Simulation summary

Compound & Space group & System & Theory & Remark & Result & experimental value \\
\hline
PdSi & Pnma & (001) surface, MnP-type structure (b < a < c), 18.4 Å slab relaxed in a 1×1 cell, cleaved between atomic planes 0.89 Å apart, Si-terminated on both sides & r2SCAN & - & work function Φ 4.71 eV & - \\
Co & P6$_3$/mmc & (2-1-10) surface, unreconstructed stepped surface, (10-10) terraces with closely spaced top two planes, edge termination second lowest in PBEsol energy, with 5-fold coordinated Co as its least coordinated atom & LDA on rescaled PBEsol geometries & not checked against measurements & work function Φ 4.47 eV & Co (phase not stated): work function 5 eV (typical literature value) \\
TiN & Fm-3m & (7 11 9) surface, stepped surface vicinal to Ti-ended (111), unreconstructed, first excited edge termination in PBEsol at mid-range μ, 2-fold coordinated Ti as least-coordinated atom, stoichiometric edge & r2SCAN+rVV10 on rescaled PBEsol geometries & not checked against measurements; run without spin, though a magnetic state lies lower & work function Φ 4.27 eV & - \\
TiSi & Pnma & (110) surface, FeB-type structure, axes b < c < a, 15.9 Å slab, relaxed in the 1×1 cell, cut between atomic planes 0.47 Å apart, with Ti outermost on both sides & r2SCAN & - & work function Φ 4.05 eV & - \\
Pt(111) with a quarter monolayer of N & - & - & r2SCAN+rVV10 & the program warned about an electronic state; the added element's arrangement is assumed & work function Φ 5.94 eV & - \\
MoSi$_2$ & - & (3 3 -2) surface, C11b structure, unreconstructed step edge on a vicinal of (110), 3rd-lowest-energy termination (PBEsol, μ at the midpoint between the pure-element limits), minimum coordination 5 on Mo, 1 Si atom per period missing compared with bulk and terraces & r2SCAN+rVV10 on rescaled PBEsol geometries & not checked against measurements; run without spin, though a magnetic state lies lower & work function Φ 3.81 eV & - \\
NiSi$_2$ & - & (597) surface, fluorite structure, unreconstructed, vicinal to (111), terraces terminated by a complete Si-Ni-Si trilayer, third most stable edge termination in PBEsol at mid-range chemical potentials, lowest-coordinated atom 4-fold Ni, Si deficit of 1 per period relative to bulk plus terraces & PBEsol & not checked against measurements & work function Φ 4.59 eV & - \\
CoSi$_2$ & Fm-3m & cleavage through a sheet of Cr on Co sites in the (111) plane, fluorite prototype, 2.05 Cr/nm² or 1 per 4 primitive cells in the plane, uncharged cell, cleavage between planes with d = 1.53 Å, Si outermost on both fracture surfaces, Cr on the surface once the cleaved slab is relaxed & r2SCAN & - & work function Φ (of the face with Cr) 4.92 eV & - \\
Al(111) with Bi in a quarter of its top layer & - & - & r2SCAN+rVV10 & the added element's arrangement is assumed & work function Φ 4.15 eV & - \\
Pb & Fm-3m & (100) surface, relaxed 1×1 slab, 17.5 Å thick, cleaved across a 2.50 Å interlayer gap & r2SCAN & - & work function Φ 3.87 eV & work function 4.01 eV ((100) face) \\
WSi$_2$ & I4/mmm & (111) surface, C11b phase, 16.3 Å thick slab, relaxed (1×1) surface cell, cleaved across a 0.37 Å interlayer spacing, both faces Si-terminated & r2SCAN & - & work function Φ 4.55 eV & WSi2 (I4/mmm): work function 4.62 eV \\
TaN & P-6m2 & cleavage through a sheet of Cl on N sites in the (10-10) plane, WC-type structure, 2.95 Cl per nm² or 1 per 4 primitive cells of the plane, neutral cell, cut between atomic planes 1.70 Å apart, with N outermost on one side and Ta on the other, with Cl on the relaxed surface after cleaving & r2SCAN & r2SCAN probably overstates the clean faces' magnetism; the clean faces are a reconstruction, which may need heat to form & work function Φ (of the face with Cl, on the side cut with N outermost) 3.48 eV & - \\